First-principles data

Crystal & Case & Functional & Remark & Initial-state part of the F 1s shift (relative to F bonded to C in gaseous C4F6, F-C 1.31 Å) [eV] \\
\hline
bare hexagonal La2O3(0001) & F atom (in C4F3; bonded to C; F-C 1.33 Å) of reacted hexafluorobutadiene (split into 3 × F (on La) and C4F3 (on La and O)), coverage 0.83 per nm² & r2SCAN ΔSCF on r2SCAN+rVV10 geometries & not checked against measurements; other products may be lower & -0.71 \\